With DFT-PBEsol, we obtain for LaCuO3 (space group R-3c) (-3% uniaxial strain along [0001]) a density of states within about 0.2 eV of the Fermi energy of 0.274 states/eV per atom, an E_strain of 6.748 meV atom⁻¹ and a uniaxial tensile stress (negative in compression) of -6.181 GPa.
With DFT (LDA), we obtain for the yttrium germanide YGe2 (space group P6/mmm) a density of states within about 0.2 eV of the Fermi energy of 0.478 states/eV per atom and an average Fermi velocity of 6.729 10⁵ m/s.
Calculations on φ-AgIn2 (space group I4/mcm) (+0.75% uniaxial strain along [001]) with r²SCAN+SOC yield a density of states within about 0.2 eV of the Fermi energy of 0.376 states/eV per atom.
With DFT-PBEsol, we obtain for Mn4CoPtNi4 (space group P4/m) (+1% biaxial strain in the (001) plane) (remark: not the ground state) a density of states within about 0.2 eV of the Fermi energy of 1.004 states/eV per atom, a spin polarization P close to the Fermi level of 31.40 %, a maximum site-projected spin moment of 3.022 μB, an E_strain of 1.661 meV atom⁻¹ and an average of the two in-plane principal stresses (tension taken as positive) of 2.055 GPa.
Calculations on the calcium copper phosphide CaCu4P2 (space group Cmmm) with DFT-PBEsol yield a density of states within about 0.2 eV of the Fermi energy of 0.274 states/eV per atom.
With TM, we obtain for the potassium manganese fluoride KMn2F7 (space group Cmmm) a density of states within about 0.2 eV of the Fermi energy of 0.134 states/eV per atom, a spin polarization P close to the Fermi level of 100 % and a maximum site-projected spin moment of 3.707 μB.
Calculations on ε-Ag3Sn (space group Pmmn) (+4.5% shear strain between [010] and [001]) with OFR2 yield a density of states within about 0.2 eV of the Fermi energy of 0.281 states/eV per atom.
Calculations on GeTe3 (space group P21/m) with SOGGA yield a density of states within about 0.2 eV of the Fermi energy of 0.551 states/eV per atom.